When monoclinic (P21/c) Hf0.5Zr0.5O2 with Na on 6.25% of the cation sites and compensating vacancies on 4.69% of the O sites (stress-free, one quasi-random Hf15Zr15Na2O61 cell) is calculated with DFT-HSE06 (remark: not checked against measurements), the calculated band-gap energy (counting any defect levels) is 5.25 eV.